Within B3LYP-D4/C-PCM, the first transition state in the aqueous oxidation of the Si-Ge bond of Si(OH)-Ge at a corner of a ten-atom cage cut from silicon and capped with H, as on a (111) face, with Si elsewhere (a cluster model of SiGe) by HO2⁻ (3 further explicit waters, etchant at 1 mol/L, multistep oxidation; at this point: Si-O forms) is found to have a distance between the central Si and the leaving Ge of 2.433 Å, an absolute value of the imaginary frequency of 71 1/cm, a Si···O distance for the bond being formed of 2.567 Å and an angle between the forming bond and the leaving-group bond of 173 °.